Q: What does rev-vdW-DF2 give for a neutral H interstitial in Si2N2O [Cmc21] (40-atom cell)?
A: The total spin magnetic moment of the cell is 1 μ_B and the maximum local spin moment is 0.356 μ_B.